According to transition-state theory on ωB97M-V//r²SCAN+rVV10, the reaction O-H* + HfCl4 → O-HfCl3* + HCl at a full inhibitor layer of bis(dimethylamino)dimethylsilane (bound by SiMe2(NMe2)2 + H* → SiC4H12N* + C2H7N; 0.7 per nm²) on methylated amorphous SiO₂ with 2.8 Si-CH₃/nm² and 1.4 OH/nm² (model of SiOCH) (1.45 nm² supercell, gas pressure 10 Pa) (remark: not checked against measurements; one patch of a glass that a learned potential made; the slab may have a lower form; with estimated vibrations) has a log10 of the site-normalised net rate (s⁻¹) at 150 °C, parallel reactions not considered of -1.9, a log10 of the site-normalised net rate (s⁻¹) at 250 °C, parallel reactions not considered of -1.6 and a log10 of the site-normalised net rate (s⁻¹) at 350 °C, parallel reactions not considered of -1.3.
According to HSE06, O-site vacancy in amorphous quaternary In–Ga–Zn–O, In:Ga:Zn = 3:2:1 (sample #2 (174 atoms), Fermi level at the CBM, relative to ½O₂) (remark: a learned potential made the glass; not checked against measurements; the highest saddle's energy is only estimated; corrected for the glass's own relaxation) has a ΔEf(min) + ΔEm(long-range) for charge state +2 of 3.04 eV.
At the rev-vdW-DF2 level, N2 adsorbed on bare CoSi2(111), ending in a Si-Co-Si trilayer (coverage 0.91 per nm², intact) (remark: not checked against measurements) shows an adsorbate binding energy Eb (more negative = stronger binding) of -0.34 eV.
At the HSE06 level, a Zn-site vacancy next to Cu incorporated on the Zn sublattice in wurtzite OZn (charge -2, spin 1/2, about Cs symmetry, nucleus: O with 4 Zn at 1.96 to 1.99 Å, 4.87 Å from the atom with the most spin, mean of 2 alike) (remark: the sign means little, as η is near 1) shows a ¹⁷O nuclear quadrupole coupling e²Qq/h of -0.30 MHz and a η_EFG of 0.92.
At the LDA level, the noncentrosymmetric orthorhombic Pca2₁ polymorph of Hf₀.₅Zr₀.₅O₂ ((001) layer under equibiaxial strain of +3%, one Hf₁₆Zr₁₆O₆₄ special quasi-random cell, domain-wall-free switching through Pbcm with oxygen displaced across the cation layers) (remark: the same calculation in r2SCAN+rVV10 missed its lab check; real films switch at far lower fields) shows an intrinsic coercive field for forward switching, from the steepest slope of the energy path of 14.4 MV/cm and an intrinsic coercive field for backward switching, from the steepest slope of the energy path of 14.4 MV/cm.
At the HSE06 level, a silicon vacancy close to the Si(110)/SiO₂ interface (Si side of interface 1, 4.7 Å in, site bound to 4 Si) (remark: one site in one model; one charge is only metastable; a nearby site is lower; a lower state of another sort isn't counted; this method missed its lab check) shows a vertical transition level relative to the Si valence band maximum, q = +1 → 0 of 0.27 eV, a lattice relaxation energy following the vertical +1 → 0 transition of 0.44 eV and a 1D configuration coordinate offset ΔQ, charge states +1/0 of 9.8 amu^½ Å.
At the PBEsol level, tetragonal (P42/nmc) HfO2 with La on 6.25% of the cation sites and compensating vacancies on 1.56% of the O sites (clamped to the polar phase's (111) plane at -3% biaxial strain, in its own lowest orientation, one quasi-random Hf30La2O63 cell) (remark: not checked against measurements; the tetragonal cell is distorted, and is tetragonal only on average) shows an orientationally averaged ε∞ of 5.14.
At the r²SCAN level, Fᵢ diffusion in cubic O₃Y₂ in #206 (path: the lowest for long-range travel, charge -1) (remark: a rival form or path lies close; not checked against measurements) shows a ΔP_min, lowest principal value of the transition-state elastic dipole tensor less the orientational average of the ground-state one (P > 0 for expansion) of -2.3 eV, a ΔP2 (ΔP1 ≤ ΔP2 ≤ ΔP3), principal values of the saddle-point elastic dipole minus the orientation-averaged ground-state dipole, positive = expansive of 2.4 eV and a ΔP_max, largest principal elastic dipole of the transition state after subtracting the orientation-averaged ground-state dipole (positive for dilatation of the crystal) of 7.7 eV.
At the RPBE//rev-vdW-DF2 level, Al(CH₃)F₂ adsorbate on Al₃Ta(110), Al-terminated (remark: the same calculation in rev-vdW-DF2 missed its lab check) shows an adsorption energy ΔE_ads (exothermic negative) of -1.42 eV and a formation energy (reference phases: Al(s), CH₄(g), HF(g), H₂(g)) of -3.30 eV.
According to harmonic transition-state theory on RPBE//rev-vdW-DF2, *TaBr₃ → *TaBr₂ + *Br on TaSi₂(101̄2) (Si-terminated) has a log10 of the reverse rate constant in s⁻¹ at 300 °C, per site at unit coverages of 9.5.
At the transition-state theory on ωB97M-V//r²SCAN+rVV10 level, the reaction O-H* + Ru(dmpd)2 → O-Ru(dmpd)* + Hdmpd (Ru(dmpd)2 = bis(2,4-dimethylpentadienyl)ruthenium) on β-Si₃N₄(0001) surface with OH and NH densities of 6.0 and 6.0 nm⁻², respectively (1.50 nm² supercell, gas pressure 10 Pa) (remark: r2SCAN+rVV10 missed its lab check on sticking probabilities; a lower path may exist; the saddle may be that of another motion; the slab has a lower form) shows a log10 of the site-normalised net rate (s⁻¹) at 150 °C, parallel reactions not considered of -4.6, a log10 of the site-normalised net rate (s⁻¹) at 250 °C, parallel reactions not considered of -3.6, a log10 of the site-normalised net rate (s⁻¹) at 350 °C, parallel reactions not considered of -3.1 and a log10 of the site-normalised net rate (s⁻¹) at 450 °C, parallel reactions not considered of -2.8.
According to rev-vdW-DF2, (CH₃)₃CN/Mo(110) (in-plane cell area 1.75 nm²) has a φ (coverage 2.3 nm⁻²) of 3.71 eV, a mean Bader partial charge summed over each adsorbate, at 2.3 adsorbates per square nanometer of -0.95 e, a φ (coverage 2.9 nm⁻²) of 3.50 eV, a mean Bader partial charge summed over each adsorbate, at 2.9 adsorbates per square nanometer of -0.95 e, a φ (coverage 3.4 nm⁻²) of 3.29 eV and a mean Bader partial charge summed over each adsorbate, at 3.4 adsorbates per square nanometer of -0.96 e.
According to DD-r²SCAN, an interstitial Ir atom in monoclinic HfO₂ in #14 (total spin moment of 1 μB in the +2 charge state and 0 μB in the +1 charge state) (remark: the host also self-traps holes; from an extrapolated curve; such barriers missed their lab check, and real ones can be far lower) has a classical barrier to hole trapping by the defect in charge state +1, from configuration-coordinate curves of 1.08 eV.
According to HSE06-D3//r²SCAN+rVV10, MeSH adsorbed on hydroxylated anatase TiO2(001), with 4.7 terminal OH per nm² (molecularly adsorbed at 0.78 per nm²) (remark: not checked against measurements; the real surface's reconstruction is left out) has an adsorbate binding energy Eb (more negative = stronger binding) of -0.68 eV.
At the r²SCAN+rVV10 level, one K atom on a free-standing trigonal-prismatic (1H) WS₂ monolayer missing two adjacent S atoms from its upper face (landing site when arriving from above, periodic 79-atom sheet) shows a HOMO energy referenced to vacuum at the atom-bearing face of -4.27 eV and a LUMO level, with the atom-side vacuum level as zero of -3.88 eV.
According to DD-PBE0, O at an interstitial site in amorphous In-Ga oxide (In:Ga = 3:1 at. ratio) (at a site where it rests at charge 0 as a peroxide ion, with O bonded to Ga at 2.03 Å, Ga at 2.03 Å, In at 2.22 Å, and O bonded to In at 2.25 Å, In at 2.29 Å, Fermi level at the conduction band minimum, against ½O2) (remark: a learned potential made the glass; not checked against measurements, and a related check on crystals missed; one site in one model) has a formation energy of the defect in the 0 charge state of 0.94 eV and a formation energy of the defect in the -2 charge state of -1.31 eV.
According to transition-state theory on optB88-vdW//r²SCAN+rVV10, the reaction O-H* + Hf(NMe2)4 → O-Hf(NMe2)3* + HNMe2 (Hf(NMe2)4 = tetrakis(dimethylamido)hafnium) at a full inhibitor layer of bis(dimethylamino)dimethylsilane (bound by SiMe2(NMe2)2 + H* → SiC4H12N* + C2H7N; 2.3 per nm²), less one molecule per cell, on hydroxylated m-ZrO₂(1̄11) with 4.5 bridging OH/nm² (1.33 nm² supercell, gas pressure 10 Pa) (remark: not checked against measurements; with estimated vibrations) has an Arrhenius activation energy referenced to the adsorbed state at 250 °C of 0.50 eV, a base-10 logarithm of the unimolecular rate constant from the adsorbed state in s⁻¹ at 250 °C of 8.3, a log10 kr (reverse reaction, kr in s⁻¹) at 250 °C of 8.8 and a log10 of the reactive sticking probability at 250 °C of 0.0.
At the PBEsol level, vacancy-mediated Fe diffusion on the Ga sublattice in wurtzite GaN (path: the lowest for long-range travel within one plane, charge -3) (remark: a rival form or path lies close; the supercell may bias an open shell's anisotropy; not checked against measurements) shows a dE_m/dε for in-plane biaxial strain, (001) plane (ε > 0 in tension) of 108 meV/%, a lower limit over orientations of the slope of hopping barrier versus tensile strain, uniaxial loading along [100] of -2 meV/% and a max. dE_m/dε over orientations (uniaxial stress ∥ [100], tensile ε > 0) of 113 meV/%.
According to r²SCAN on PBEsol geometries, a random distribution of Si on the W sublattice of W in #229 (defect-to-lattice-site ratio 12.0:100) has an approximate W share of the projected DOS at the Fermi level of 99 % and an approximate Si share of the projected DOS at the Fermi level of 1 %.
At the PBE0-D3(BJ) level, the gas-phase reaction AlH2Ph → AlH + C6H6 (remark: not checked against measurements) shows a reaction enthalpy ΔHr at T = 298 K of 126.7 kJ mol⁻¹ and a ΔrS(298 K, 1 bar) of 118 J/(mol K).
According to harmonic transition-state theory on RPBE//rev-vdW-DF2, the bond-breaking step that turns adsorbed CH₃CN into adsorbed CH₂CN plus hydrogen adatom on N/Ti-terminated TiN(100) has a log10 kf(200 °C) in s⁻¹ of -0.5, a log10 kf(300 °C) in s⁻¹ of 1.6, a log10 kf(400 °C) in s⁻¹ of 3.2, a log10 of the reverse rate constant in s⁻¹ at 300 °C, per site at unit coverages of 4.9 and a log₁₀ of the surface reaction probability per collision from the gas phase at 300 °C of -12.4.
According to LAK + defect scattering theory, interstitial Ca in Al2Ca in Fd-3m (having pushed one Al off its site) (remark: not checked against measurements; less reliable, as a host atom has left its site) has a residual resistivity per atomic percent in the dilute limit of 26.3 μΩ cm per at.%.
According to HSE06, an interstitial H atom next to W incorporated on the In sublattice in GaInO₄Zn in #10 (cation-ordered structure, In site coordinated by 6 O, average distance 2.19 Å, total magnetic moment 1 μB for q = +3 and 2 μB for q = +2) (remark: the pair isn't bound at some charges; from an extrapolated curve; such values missed their lab check) has a ΔE_rel at q = +2, initial geometry q = +3 of 0.88 eV and a mean number of phonons emitted (Huang–Rhys factor) on relaxing in charge state +2 from the charge +3 geometry of 20.
At the r²SCAN level, an extra Na atom in methyl-doped organosilicate glass (SiCOH) at one CH3 to three Si (charge state 0, averaged over cells) (remark: the glass is a bond-switching model) shows a q_Bader(Na) at the starting point of migration of 0.42 e, a net spin moment at the start of migration of 1 μB, a first-neighbor distance of Na at the starting point of the migration path of 2.48 angstrom and a host strain energy at the start of the migration path of 0.09 eV.
At the RPBE ΔSCF on r²SCAN+rVV10 geometries level, an N atom (in C6H14NSi; bonded to 2 C and Si) of reacted SiH3(NiPr2) (split into C6H14NSi (on Rh) and 3 × H (on Rh)) on clean Rh(111) (coverage 1.01 × 10¹⁴ cm⁻²) (remark: its lab check passed, but had no case like this; other products may be lower) shows a binding energy of the N 1s photoemission line (zero at the Fermi level, calibrated using one measured line) of 397.89 eV.
At the a collision-limit estimate on PBE0-D3(BJ) level, the gas-phase reaction AlMeCl2(OMe2) → AlMeCl2 + Me2O (remark: not checked against measurements) shows a common logarithm of an upper bound on the high-pressure-limit rate constant in s⁻¹ at 200 °C of 5.8, a common logarithm of an upper bound on the high-pressure-limit rate constant in s⁻¹ at 300 °C of 7.9 and a common logarithm of an upper bound on the high-pressure-limit rate constant in s⁻¹ at 400 °C of 9.3.
At the HSE06 level, the O-site Cl dopant in amorphous InGaZnO (In/Ga/Zn = 2/1/1) (site average, EF at the conduction-band edge, referenced to ½Cl₂ and ½O₂) (remark: a learned potential made the glass; not checked against measurements) shows a formation energy of the defect in the +1 charge state of 2.00 eV.
According to r²SCAN, W substituting for Al at the Σ5 (310)[001] symmetric tilt grain boundary in CsCl-type NiAl (most stable site, one solute atom per 0.78 nm²) has a minimum W-Ni distance from the solute of 2.43 angstrom, a minimum W-Al distance from the solute of 2.83 angstrom and a Voronoi cell volume of the W solute of 12.6 Å³.
According to rev-vdW-DF2//r²SCAN+rVV10, the reaction 1/2 H2(g) → H(surface) on rearranged form of bare C54-TiSi2(001), after adsorbing 0.6 H per nm² (surface area of 1.57 nm² per cell) (remark: not checked against measurements) has a mean differential reaction energy over the range from zero to this coverage of -0.27 eV.
At the scalar-relativistic PBE0 level, a free pair of neutral aluminum and molybdenum atoms (lowest electronic state found, head-on collision, vs. center-of-mass energy) (remark: not checked against measurements) shows a minimum interatomic separation R_min in a collision at 1000 eV of 0.511 angstrom and a minimum interatomic separation R_min in a collision at 3000 eV of 0.3392 angstrom.
At the PBEsol level, a random distribution of S on the C sublattice of CTa in #225 (defect-to-lattice-site ratio 2.9:100, corresponding to 6% of the carbon positions) shows a typical S–S nearest-neighbor distance of 4.82 angstrom, a typical interatomic distance from sulfur to the closest carbon atom of 3.11 angstrom, a typical interatomic distance from sulfur to the closest tantalum atom of 2.44 angstrom, a typical C–C nearest-neighbor distance of 3.12 angstrom, a typical interatomic distance from carbon to the closest tantalum atom of 2.22 angstrom and a typical Ta–Ta nearest-neighbor distance of 3.02 angstrom.
According to r²SCAN+rVV10, a free-standing (001) film of 6 cation layers cut from polar orthorhombic (Pca21) Hf0.5Zr0.5O2 (polar axis c, Hf and Zr in alternate planes, at +1.5% biaxial strain, with 1 × (OH⁻ added on the positive face and H⁺ added on the negative face) per 27 Å² cell) (remark: not checked against measurements) has an effective coordination number CN_eff for cation plane 1, starting from the surface with positive polarization charge of 5.5, an effective coordination number CN_eff for cation plane 2, starting from the surface with positive polarization charge of 6.8, an effective coordination number CN_eff for cation plane 3, starting from the surface with positive polarization charge of 6.7, an effective coordination number CN_eff for cation plane 4, starting from the surface with positive polarization charge of 6.8, an effective coordination number CN_eff for cation plane 5, starting from the surface with positive polarization charge of 6.5 and an effective coordination number CN_eff for cation plane 6, starting from the surface with positive polarization charge of 5.6.